{"compound": "NbPd2", "space_group": "Immm", "system": "-3% biaxial strain in the (100) plane, other dimensions held", "method": "DFT-r2SCAN", "remark": "without LO-TO splitting", "highest Γ-point phonon frequency [cm⁻¹]": 229}
{"compound": "CN", "space_group": "Pnnm", "system": "-4.5% biaxial strain in the (010) plane, other dimensions held", "method": "PET-OMat-S (machine-learned potential)", "frequency of the lowest Γ-point optical mode (negative values denote imaginary frequencies) [cm⁻¹]": 351.3}